Calculated properties

Within r2SCAN ΔSCF, a Zn atom (neighbours O at 1.98, 1.99, 2.17 and 2.20 Å; H at 1.67 Å; nearest metal Zn at 2.92 Å; 1.67 Å from the defect) at interstitial H (charge -1; as H on metal; nearest metals Zn at 1.7 Å, Zn at 2.0 Å, In at 2.0 Å, In at 2.8 Å and Zn at 3.3 Å) in amorphous In-Zn oxide (In:Zn = 1:2) (remark: not checked against measurements; a learned potential made the glass; it may ionize in a larger cell; usually not the lowest form at this charge; without the cell's charged background, about 0.2 eV higher per unit of positive charge) is found to have a core-level Zn 2p binding-energy shift (relative to its element's mean in the defect-free film) of -0.24 eV.

Zn on Ga's site next to a vacancy of P in zinc-blende GaP [F-43m] (charge 0, atom: Zn with 3 P at 2.29 Å, part of the defect) was studied in PBEsol ΔSCF on r2SCAN geometries (remark: such values missed their lab check, which had only other elements; one k-point can split like atoms by about 0.3 eV), where its core-level Zn 2p binding-energy shift (relative to Zn on Ga's site at charge -1) equals 0.78 eV.